DFT results

At the DFT (PBE) level, CdS5SeZn5 in #156 shows a ΘD (elastic) of 304.6 K.
According to PET-OMat-S+D3(BJ) (machine-learned potential), AlAs7Ga4In2 in #44 has a ΘD (elastic) of 290.2 K.
According to DFT (PBEsol), LuO3Y in #156 has a ΘD (elastic) of 354.8 K.
At the PET-OMat-S (machine-learned potential) level, NiO2Zn in #8 (remark: not the ground state) shows a ΘD (elastic) of 297.8 K.
As measured, AlAs (sphalerite, F-43m) has a Debye temperature of 417 K. According to WC, wurtzite AlAs in P63mc has a ΘD (elastic) of 374.4 K.
At the DFT (PBEsol) level, AgCdHf2 in #99 shows a ΘD (elastic) of 254.4 K.
According to DFT (PBE), L21 Co2MnTi has a ΘD (elastic) of 473.7 K.
At the DFT (PBE) level, GeHf3O8 in #10 shows a ΘD (elastic) of 503.4 K.
According to DFT (PBEsol), GaInN2 in #115 has a ΘD (elastic) of 468.5 K.
According to MACE-MPA-0 (machine-learned potential), ZnCrTe2 in Pmmm (remark: not the ground state) has a ΘD (elastic) of 240.6 K.
According to SevenNet-0 (machine-learned potential), C6Si5Sn in #5 has a ΘD (elastic) of 771.2 K.
At the DFT (r2SCAN) level, Ga2Sr in #191 shows a ΘD (elastic) of 304.3 K.
According to DFT (PBE), AuAg in P-6m2 has a ΘD (elastic) of 175.9 K.
According to PET-OMat-S (machine-learned potential), Ga3PSb2 in #44 has a ΘD (elastic) of 283.6 K.
According to RPBE, C2HfNb in #123 has a ΘD (elastic) of 622.9 K.
At the PET-MAD-S 1.6 (machine-learned potential) level, AlGaSb2 in #8 shows a ΘD (elastic) of 264.1 K.